Simulation summary

BaCo₃NiO₈ (R3̄m), substitutional rhodium impurity at the nickel site (Rh_Ni), 1 in 4; EV93; net spin magnetic moment per cell 5.007 Bohr magnetons; largest on-site spin moment 0.350 Bohr magnetons